formula & case & method & remark & adsorption energy prior to reaction (negative values indicate binding) [eV] & energy of reaction ΔE$_{r}$ (reactants and products both separated) [eV] & pre-desorption reaction energy E$_{rxn}$ (vs. separated reactants) [eV] & gaseous product desorption energy [eV] \\
\hline
α-cristobalite SiO$_{2}$(101) with a single-silanol density of 4.9 nm⁻² & reaction O-H* + SnMe4 → O-SnMe3* + CH4 (first ligand exchange), in-plane supercell area of 1.63 nm² & HSE06-D3(BJ)//r²SCAN+rVV10 & not checked against measurements & -0.55 & -1.31 & -1.47 & 0.16 \\